DFT results

alpha-Ge, Cr_i center, q = +1, spin state 2S = 5 / r2SCAN / distance between Cr and its 4 nearest Ge neighbours 2.58 Å / Cr–Ge stretching force constant for the 4 nearest Ge neighbors 3.9 eV/Å² / Cr–Ge distance (5th to 10th nearest Ge atoms) 2.88 Å / Cr–Ge stretching force constant for the 5th to 10th nearest Ge atoms 1.1 eV/Å²